Simulation summary

| Compound | Space group | Case | Method | Remark | Work function [eV] |
|---|---|---|---|---|---|
| ZrTe2 | P-3m1 | sheet, 3 layers | DFT (PBE) | - | 4.8 |
| HfZrCrN$_3$(110) surface | I4mm, No. 107 | 9.0 Å thin film | DFT (PBE) | - | 2.6 |
| NiAl$_2$(001) surface | Immm, No. 71 | 8.0 Å thin film | DFT (LDA) | - | 4.1 |
| NiAs-type ScTe(10$\bar{1}$0) surface | - | 7.0 Å thin film | DFT (PBE) | - | 3.7 |
| NiSn(110) surface | Pnma, No. 62 | 9.6 Å thin film | DFT (PBEsol) | - | 4.5 |
| NbS$_2$ | - | neutral point defect $\mathrm{V_{Nb}}$ in a sheet, 36-atom supercell | DFT (PBEsol) | - | 6.1 |
| CoI$_2$ | P$\bar{3}$m1, No. 164 | two-dimensional (2D) nanosheet, 4L | DFT (LDA) | - | 4.8 |
| PtNiSi$_2$ | - | (010)-oriented film, ~11 Å thick, indexed on the ordered crystal's axes | DFT (PBEsol) | - | 4.9 |
| TiNiGe(001) surface | Pnma, No. 62 | 10.6 Å thin film | vdW-DF-C09 | - | 3.7 |
| TiZrCN(110) surface | P4/mmm, No. 123 | 11.2 Å thin film | DFT (PBEsol) | - | 3.2 |
| VSnS$_4$ | P2/m, No. 10 | two-dimensional (2D) nanosheet, 3L | hybrid DFT (HSE06) | doubtful: this k-mesh is coarse for a metal | 6.4 |
| LaAu(010) surface | Cmcm, No. 63 | 17.0 Å thin film | DFT (PBE) | - | 1.9 |